Calculated properties

formula & symmetry & method & result \\
\hline
TlDyP2Se6 & P21 & r²SCAN & hole Fröhlich mass 1.0 m_0; Frohlich mass (electron) 1.4 m_0 \\
ordered Mg$_{0.5}$Cd$_{0.5}$Se & P3m1 & r²SCAN & Mg rms displacement ⟨u²⟩^(1/2) per Cartesian component at 0 K 6.1 pm; Mg rms displacement ⟨u²⟩^(1/2) per Cartesian component at 300 K 13.0 pm; Se rms displacement ⟨u²⟩^(1/2) per Cartesian component at 0 K 4.7 pm; Se rms displacement ⟨u²⟩^(1/2) per Cartesian component at 300 K 12.5 pm; Cd rms displacement ⟨u²⟩^(1/2) per Cartesian component at 0 K 4.8 pm; Cd rms displacement ⟨u²⟩^(1/2) per Cartesian component at 300 K 14.6 pm \\